gaseous Se(tBu)2, name: bis(tert-butyl)selenium by r2SCAN-D4//ωB97X-D3(BJ) (remark: not checked against measurements) -> ionization energy (adiabatic) 7.52 eV
gaseous SeCl(NEt2), name: chloro(diethylamido)selenium by CCSD(T)//ωB97X-D3(BJ) (remark: not checked against measurements; the ion is at best metastable) -> ionization energy (adiabatic) 8.01 eV
gaseous Zr(GeH3)Cl3, name: trichloro(germyl)zirconium by PBE0-D3(BJ)//ωB97X-D3(BJ) (remark: not checked against measurements) -> adiabatic ionization potential with rearrangement of the cation 8.73 eV